Simulation summary

1. SiH3Cl* dissociating into SiH2Cl* and H* on Ru/Si-terminated RuSi (CsCl type) (110) precovered with 2.1 trimethylenemethane per square nanometre, 0.97 nm² cell, tmm: trimethylenemethane: harmonic transition-state theory on r2SCAN+rVV10//rev-vdW-DF2 (remark: the same calculation in rev-vdW-DF2 missed its lab check on clean surfaces' barriers) log10 of the backward rate constant in s⁻¹ (300 °C, per site at unit coverages) 8.2, log10 of the reaction probability per collision from the gas (300 °C, if the layer doesn't block it) 0.0
2. Sr-doped wurtzite Zn0.67Mg0.33O with Sr on 16.7% of cation sites, σ = 0, monodomain, single SQS configuration, Zn24Mg16Sr8O48: r2SCAN+rVV10 clamped-ion piezoelectric constant e33 -0.41 C/m², internal-strain part of the piezoelectric constant e33 1.85 C/m², clamped-ion elastic constant C33 251 GPa
3. a free-standing (001) film of 6 cation layers cut from polar orthorhombic (Pca21) ZrO2, polar axis c, at +1.5% biaxial strain, with 1 × (OH⁻ added on the positive face and H⁺ added on the negative face) per 27 Å² cell: one-shot HSE06 on r2SCAN+rVV10 orbitals and geometries (remark: not checked against measurements; rough, as the bare film leaves this phase) energy change from the bare film (per pair of charges put on the faces, taking up H2O, negative if favorable) -0.450 eV
4. InP (indium phosphide), beryllium-oxygen pair (Be_{In}–O_{P}), charge 0, atom: In with 1 O at 2.18 Å and 3 P at 2.56 to 2.58 Å, 2.2 Å from the defect: PBEsol ΔSCF on r2SCAN geometries (remark: such values missed their lab check, which had only other elements; one k-point can split like atoms by about 0.3 eV) core-level In 3d binding-energy shift (relative to the perfect crystal) 0.20 eV
5. As vacancy in the interfacial region of pseudomorphic In0.5Al0.5As on In0.5Ga0.5As(001), z = 2.2 Å into In0.5Al0.5As, with z = 0 at interface 1, site surrounded by 2 Al and 2 In nearest neighbours: hybrid DFT (HSE06) (remark: one site in one model; one charge is only metastable; includes a wider rearrangement of the stack; this method missed its lab check) transition level above valence band of In0.5Ga0.5As (-1/-2) 1.29 eV, transition level below conduction band of In0.5Ga0.5As (-1/-2) -0.77 eV, transition level above valence band of In0.5Al0.5As (-1/-2) 1.51 eV, transition level below conduction band of In0.5Al0.5As (-1/-2) -0.18 eV
6. Sn_In point defect close to the interface of amorphous Al2O3 on amorphous In3GaZn2O8, distance to interface 1 = 0.0 Å, in a-Al2O3, O coordination number 5: hybrid DFT (HSE06) (remark: one site in one model) net spin moment (charge state +1) 0.00 μB, length of the Sn atom's shortest bond, to O (charge state +1) 1.970 Å, intrinsic atomic orbital (IAO) charge of the Sn atom (charge state +1) 1.76 e
7. the gas-phase ligand exchange MoO2(acac)2 + SiH2Cl2 → MoO2(acac)Cl + SiH2ClOC(CH3)(CHC(CH3)(O)), acac: acetylacetonate: ωB97X-D3(BJ) activation entropy at 298 K and 1 bar (from separated reactants, singlet path) -198.2 J/(mol K), zero-point contribution to the activation enthalpy (from separated reactants, singlet path) 4.9 kJ/mol
8. pristine Ni(111) surface, reaction TiCl4 → TiCl3* + Cl* (dissociative adsorption), A = 0.83 nm² per surface cell: r2SCAN+rVV10 (remark: this method missed its lab check on barriers) activation barrier (from the adsorbed state) 0.27 eV, transition-state energy (relative to the separated reactants) -2.43 eV, reverse barrier (from an intermediate) 0.32 eV, overall barrier (largest rise from any state to a later one) 0.27 eV
9. amorphous HfO2 film with TiN(001) top and bottom electrodes, Ti atom (bonded to 1 H at 1.77 Å and 6 N at 2.11 to 2.17 Å; bonded to the added H; 2.1 Å into the electrode from the electrode's outer plane) at interstitial H (3.2 Å into the electrode from the electrode's outer plane) in a stack: r2SCAN ΔSCF (remark: atoms' shifts narrowly missed their lab check; one small model of the interface; the stack has a lower, rebuilt form) core-level Ti 2p binding-energy shift (relative to the same atom without the defect) -0.05 eV
10. SiC (P6_3mc, #186), Ta on Si's site at the C core of the basal 90° Shockley partial, 4H polytype, Burgers vector 1/3⟨1-100⟩, line along ⟨11-20⟩, glide plane (0001), core structure: glide set, with the single-period reconstruction, one defect per 12.3 Å of line: HSE06 on r2SCAN geometries (remark: the same calculation in r2SCAN missed its lab check in Si) binding energy to the dislocation (positive if they attract, Fermi level 0.51 eV above the valence band) 1.37 eV, binding energy to the dislocation (positive if they attract, Fermi level 2.61 eV above the valence band) 3.22 eV
11. decomposition of CHCHCHCCCH* to CHCHCHCC* + CH* on the Si-terminated (10-11) facet of hexagonal-phase MoSi2: harmonic transition-state theory on r2SCAN+rVV10//rev-vdW-DF2 (remark: the same calculation in rev-vdW-DF2 missed its lab check on barriers) log10 of the forward rate constant in s⁻¹ (200 °C) -2.9, log10 of the forward rate constant in s⁻¹ (300 °C) 0.0, log10 of the forward rate constant in s⁻¹ (400 °C) 2.0
12. gallium zinc oxide (amorphous, 2 Ga per 1 Zn), O atom (bonded to 2 Ga and 1 Zn; 3.62 Å from the defect) at an O vacancy (charge +2; the missing O was bonded to 2 Ga and 1 Zn; nearest metals Ga at 2.1 Å, Zn at 2.1 Å, Ga at 2.5 Å, Zn at 2.8 Å and Ga at 3.1 Å): LAK on r2SCAN geometries (remark: such values missed their lab check; a learned potential made the glass; includes a lasting rearrangement of the glass) quadrupole coupling C_Q of ¹⁷O 5.64 MHz
13. bare Mo(110) surface, Cl atom (in Cl2Nb; bonded to Nb, and to Mo of the surface; one of 2 alike) of reacted NbCl5 (split into Cl2Nb (on Mo) and 3 × Cl (on Mo)), adsorbate coverage of 0.89 per nm²: PBEsol ΔSCF on r2SCAN+rVV10 geometries (remark: not checked against measurements; other products may be lower) core-level Cl 2p3/2 binding-energy shift (relative to Cl bonded to Nb in gaseous NbCl5, a mean over 5 such atoms, after adding the adsorbate-free surface's work function) -2.04 eV
14. H adatom on Si-terminated RhSi(011) (MnP type, b < a < c setting) with 6.3 Cl nm⁻² preadsorbed, in-plane cell area 1.58 nm²: r2SCAN+rVV10//rev-vdW-DF2 (remark: the same calculation in rev-vdW-DF2 missed its lab check on clean surfaces) formation energy (against H2(g)) -0.52 eV, change in adsorption energy from the clean surface (positive if weaker) -0.14 eV
15. indium zinc oxide (amorphous, 2 In per 1 Zn), O atom (bonded to 3 In and 1 Zn; to 2 In and 2 Zn without the defect; 2.44 Å from the defect) at an O vacancy holding one H (charge +1; as H on metal; the missing O was bonded to 2 In and 2 Zn; nearest metals Zn at 1.8 Å, Zn at 2.0 Å, In at 2.1 Å, In at 3.0 Å and In at 3.7 Å): LAK on r2SCAN geometries (remark: such values missed their lab check; a learned potential made the glass; includes a lasting rearrangement of the glass) quadrupole coupling C_Q of ¹⁷O -2.41 MHz
16. Si-C bond scission of SiF3-C6H5 by water in aqueous solution (cluster model of an as-made or plasma-exposed low-k film), 3 additional explicit water molecules, pure water, associative pathway, not the lowest one found: ωB97M-V/SMD//B3LYP-D4 (remark: this method missed its lab check) Gibbs energy barrier at 25 °C (largest rise from the reactants or any minimum reached first) 123.3 kJ/mol